Calculated properties

PtSi$_{2}$P$_{4}$ [C2/m, no. 12] (spin-restricted) was studied in r2SCAN+rVV10, where its density equals 4.68 g/cm³ and its cohesive energy equals 4.67 eV/atom.

Bi$_{2}$YNa$_{2}$Cs [P2/c, no. 13] was studied in DFT (r2SCAN), where its theoretical least direct gap equals 1.55 eV.

Within DD-r2SCANH, dmitryivanovite (Al$_{2}$CaO$_{4}$) is found to have a theoretical band gap of 8.3 eV.

VPbCsSe$_{4}$ [P2$_{1}$2$_{1}$2$_{1}$, no. 19] was studied in r2SCAN+rVV10, where its energy of formation equals -0.9 eV per atom.

WSc$_{2}$ [P4/nmm, no. 129] was studied in DFT (r2SCAN), where its energy of formation equals 0.1 eV per atom.

Within DFT (r2SCAN), Ni$_{4}$Nb$_{4}$TaP$_{4}$ [I4/m, no. 87] is found to have an energy of formation of -0.9 eV per atom.

Experimentally, In3CuTe5 (sphalerite, F-43m) has a density of 5.94 g/cm³ (directly measured, not X-ray). In$_{3}$CuTe$_{5}$ [Cm, no. 8] was studied in r2SCAN+rVV10, where its density equals 6.00 g/cm³, its energy above competing phases equals 25 meV/atom and its cohesive energy equals 3.09 eV/atom.

Al$_{2}$Fe$_{3}$Ag$_{3}$O$_{3}$F$_{12}$ [R32, no. 155] was studied in DFT (r2SCAN), where its gain of the lowest order found, collinear or not, over the try's own equals 15.5 meV per magnetic atom, its gain of a non-collinear order with the crystal held equals 23.7 meV per magnetic atom, its angle between the nearest spins that lie on no one line equals 120 °, its gain of a non-collinear order over the lowest collinear one equals 15.5 meV per magnetic atom, its gain of a non-coplanar order over the lowest flat or collinear one equals 0.0 meV per magnetic atom and its lead of the lowest order, collinear or not, over parallel spins equals 298 meV per magnetic atom.

ZrGe$_{2}$N$_{4}$ [P2$_{1}$/m, no. 11] was studied in DFT (r2SCAN), where its density equals 5.34 g/cm³, its energy above competing phases equals 71 meV/atom and its cohesive energy equals 5.30 eV/atom.

Ge$_{2}$TaSe$_{4}$ [P3m1, no. 156] was studied in r2SCAN+rVV10, where its density equals 6.78 g/cm³, its energy above competing phases equals 20 meV/atom, its cohesive energy equals 4.42 eV/atom and its states at Fermi level equals 0.14 per eV per atom.

Within DFT (r2SCAN), TaVPt6 [P4/mmm] is found to have a bulk modulus of 263 GPa.

Ga$_{2}$GeTe$_{4}$ [P2$_{1}$, no. 4] was studied in r2SCAN+rVV10, where its volume equals 30 Å³ per atom.

Within hybrid DFT (HSE06), YMn2CmO3Se2 [C222] is found to have a theoretical band gap of 2.9 eV.

TiLi$_{3}$CsS$_{4}$ [P$\bar{1}$, no. 2] was studied in HSEsol, where its energy of formation equals -1.5 eV per atom.

Within DFT (r2SCAN), FeTaSi [Pnma, no. 62] (spin-restricted) is found to have a density of 11.14 g/cm³, a cohesive energy of 6.24 eV/atom and a states at Fermi level of 0.712 per eV per atom.

Within DFT (r2SCAN), Ag2CrSi [P4/nmm] is found to have an energy of formation of -0.1 eV per atom.

Ti$_{2}$Si$_{2}$O$_{7}$ [C2/c, no. 15] was studied in r2SCAN+U, where its volume equals 11 Å³ per atom.

WTiO$_{5}$ [P2$_{1}$/c, no. 14] was studied in DFT (r2SCAN), where its volume equals 11 Å³ per atom.

Within r2SCAN+U, V$_{2}$AgO$_{5}$ [Pmmn, no. 59] is found to have a largest atomic moment of 0.40 μB, a magnetisation of 0.00 T and a lead of parallel spins over the best other order of -5 meV per magnetic atom.

MgCuO₂ [#141] was studied in DFT (r2SCAN), where its theoretical band gap equals 1.4 eV.

In the lab, GeO2 (hexagonal, P3121) shows a formation enthalpy of -537.6 kJ/mol. Within DFT (r2SCAN), alpha-quartz GeO$_{2}$ (spin-restricted) is found to have an energy of formation of -1.8 eV per atom.

VFeS$_{2}$ [C2/c, no. 15] was studied in r2SCAN+rVV10, where its shear modulus equals 58 GPa and its Young's modulus equals 146 GPa.

Ga$_{3}$NiO$_{3}$ [C2/m, no. 12] was studied in DFT (r2SCAN), where its volume equals 11 Å³ per atom.

GaAgGe$_{2}$As$_{4}$ [I$\bar{4}$, no. 82] was studied in r2SCAN+rVV10, where its net moment equals 0.0 μB per atom.